{"compound": "scission of the boron–oxygen bond of BF2-OSi(OH)3, a cluster model of borosilicate glass, by HF2⁻ accompanied by NH4⁺ in water", "system": "1 M pre-complexed etchant, +3 explicit H2O, associative route", "method": "PBE0-D3(BJ)/SMD//B3LYP-D4", "remark": "this method missed its lab check; no saddle was found, so a constrained structure stands in for it", "Gibbs energy of the first transition state relative to the separated reactants (B-F forms and H transfer, 25 °C) [kJ/mol]": 7.7, "Gibbs energy of the third transition state relative to the separated reactants (B-O breaks, 25 °C) [kJ/mol]": 49.2}
{"compound": "reaction Si(SiH3)(OH)2-SiH3 + H2O (Si-Si cleavage, aqueous, Si cluster model)", "system": "associative mechanism, in pure water, 6 extra water molecules treated explicitly", "method": "r2SCAN-D4/SMD//B3LYP-D4", "remark": "this method missed its lab check; in ωB97M-V/SMD it lies below a neighboring minimum, so is no barrier from that side", "Gibbs energy of the first transition state relative to the separated reactants (Si-O forms and H transfer, 25 °C) [kJ/mol]": 55.6}